Simulation summary

crystal & symmetry & case & expt. & functional & remark & result \\
\hline
AgAuPbO$_2$ (silver gold lead oxide) & C2/c & - & - & r²SCAN & - & hole mass (harmonic mean over directions) 0.580 m_e; shear modulus (Hill average) 15.39 GPa; Young's modulus (Hill average) 42.06 GPa; Poisson's ratio (Hill average) 0.366; longitudinal speed of sound in a polycrystal 2.690 km/s \\
wollastonite-type calcium metagermanate & - & +0.8% (001) biaxial strain & - & r²SCAN & doubtful & hole mass (harmonic mean over directions) 4.771 m_e \\
CaAsP & Pna21 & - & - & GLLB-SC & - & hole mass (harmonic mean over directions) 2.708 m_e \\
KTlInF$_7$ (potassium thallium indium fluoride) & Immm & 100% unlike-species pairs, Imm2 ordering & - & r²SCAN & doubtful & hole mass (harmonic mean over directions) 3.489 m_e \\
CoTeBr & P2$_1$/m & - & - & LDA & - & hole mass (harmonic mean over directions) 1.462 m_e \\
SnSi$_2$O$_6$ & C222 & (001) in-plane biaxial strain of +2.4%, no out-of-plane cell relaxation & - & rev-vdW-DF2 & doubtful & hole mass (harmonic mean over directions) 3.438 m_e \\
ordered RbTe$_{0.75}$Se$_{0.25}$ & Pm & -3% (001) biaxial strain & - & PBEsol & - & hole mass (harmonic mean over directions) 0.547 m_e; energy relative to the unstrained cell 6.969 meV/atom; mean in-plane stress, positive in tension -1.086 GPa \\
A-gadolinium oxide & - & +0.8% (11$\bar{2}$0) biaxial strain & - & r²SCAN & - & hole mass (harmonic mean over directions) 1.023 m_e; largest spin moment on one atom 6.751 μB \\
C$_4$H$_{10}$ & P2$_1$/c & at p = 2 GPa & - & r2SCAN+D3(BJ) & doubtful & hole mass (harmonic mean over directions) 4.367 m_e \\
WO$_3$ (tungsten trioxide) & P$\bar{4}$2$_1$m & - & - & PBEsol & doubtful & hole mass (harmonic mean over directions) 1.680 m_e \\
Sr4Sn3O10 & I4/mmm & +1.6% biaxial strain in the (100) plane & - & PBEsol & - & hole mass (harmonic mean over directions) 1.247 m_e; energy relative to the unstrained cell 6.185 meV/atom; mean in-plane stress, positive in tension 4.549 GPa \\
C$_5$FeO$_5$ & C2/c & -2.4% (100) biaxial strain & - & rVV10 & doubtful & hole mass (harmonic mean over directions) 5.916 m_e \\
Al$_2$Si$_2$O$_7$ & Fd$\bar{3}$m & - & - & PBEsol & doubtful: two programs disagree under PBEsol & hole mass (harmonic mean over directions) 1.423 m_e \\
HfTeSe$_4$ & P2/m & - & - & r2SCAN+rVV10 & doubtful & hole mass (harmonic mean over directions) 0.283 m_e \\
KScS$_2$ (potassium scandium sulfide) & C2 & - & - & mBEEF & doubtful & hole mass (harmonic mean over directions) 2.908 m_e \\
MgZnNa$_4$Si$_2$Se$_8$ & Amm2 & at p = 1 GPa & - & PBEsol & doubtful & hole mass (harmonic mean over directions) 0.973 m_e \\
MgZnMo$_2$N$_4$ (magnesium zinc molybdenum nitride) & P$\bar{3}$m1 & - & - & r2SCAN+rVV10 & - & hole mass (harmonic mean over directions) 0.652 m_e \\
monoclinic benzene (C$_6$H$_6$) & - & (001) in-plane biaxial strain of +3%, no out-of-plane cell relaxation & - & PBEsol+D3(BJ) & doubtful & hole mass (harmonic mean over directions) 3.110 m_e \\
21R-silicon carbide & R3m & sheared by +4.5% between the [1$\bar{1}$00] and [11$\bar{2}$0] axes & unstrained SiC (alpha, wurtzite, P63mc): hole mass 1 m_e (300 K) & r²SCAN & - & hole mass (harmonic mean over directions) 0.619 m_e; energy relative to the unstrained cell 13.53 meV/atom; shear stress 9.326 GPa \\
C$_{18}$H$_{10}$Cl$_2$ & P$\bar{1}$ & at p = 6 GPa & - & TASK & - & hole mass (harmonic mean over directions) 1.808 m_e \\
ordered WSe$_{1.25}$S$_{0.75}$ & Cm & - & - & GLLB-SC & - & hole mass (harmonic mean over directions) 0.831 m_e \\
WMo$_3$S$_2$Te$_6$ & Imm2 & (010) in-plane biaxial strain of +1.5%, no out-of-plane cell relaxation & - & rev-vdW-DF2 & - & hole mass (harmonic mean over directions) 1.347 m_e; energy relative to the unstrained cell 5.462 meV/atom; mean in-plane stress, positive in tension 2.503 GPa \\
B2S2O9 & C2 & at 6 GPa & - & rev-vdW-DF2 & - & hole mass (harmonic mean over directions) 2.350 m_e \\
K$_2$Ge$_2$Se$_5$ & P2$_1$/c & - & - & PBEsol+D3 & doubtful & hole mass (harmonic mean over directions) 4.598 m_e \\
La$_3$CuSiSe$_7$ & P6$_3$ & - & - & PBEsol & - & hole mass (harmonic mean over directions) 0.796 m_e \\
SO$_2$ (sulfur dioxide) & Aea2 & uniaxial strain ε = -1% along [010] & - & rev-vdW-DF2 & - & hole mass (harmonic mean over directions) 1.930 m_e; energy relative to the unstrained cell 0.191 meV/atom; uniaxial stress, positive in tension -0.161 GPa \\
Ga$_2$BP$_2$As & I$\bar{4}$m2 & - & - & MS2 & - & hole mass (harmonic mean over directions) 0.237 m_e \\
CN & Pnnm & at 16 GPa & - & LDA & - & hole mass (harmonic mean over directions) 0.718 m_e \\
Ge$_2$Bi$_2$S$_2$Te$_3$ & R3m & -0.8% (0001) biaxial strain & - & rev-vdW-DF2 & - & hole mass (harmonic mean over directions) 0.403 m_e; energy relative to the unstrained cell 0.931 meV/atom; mean in-plane stress, positive in tension -0.624 GPa \\
ordered Sc$_{0.25}$Al$_{0.75}$N & R3m & - & - & LDA & doubtful & hole mass (harmonic mean over directions) 1.038 m_e \\
θ-alumina & - & - & - & PBEsol & - & hole mass (harmonic mean over directions) 4.157 m_e \\
RbMg$_4$As$_3$ (rubidium magnesium arsenide) & P4/mmm & - & - & LMBJ & - & hole mass (harmonic mean over directions) 0.901 m_e \\